Simulation summary

formula & space group & system & functional & result \\
\hline
Ca$_2$PdAu$_3$Al$_2$ & No. 156 & - & MACE-MPA-0 (machine-learned potential) & Voigt–Reuss–Hill shear modulus 28.79 GPa; Young's modulus (Voigt–Reuss–Hill average) 71.92 GPa; elastic constant C$_{11}$ 108.2 GPa; elastic constant C$_{12}$ 47.63 GPa; elastic constant C$_{13}$ 22.68 GPa; elastic constant C$_{33}$ 58.20 GPa \\
ordered Ga$_{0.5}$Al$_{0.5}$N & No. 8 & +1.5% biaxial strain in (100), no Poisson relaxation & LDA & hole eff. mass (directional harmonic avg.) 0.533 m₀ \\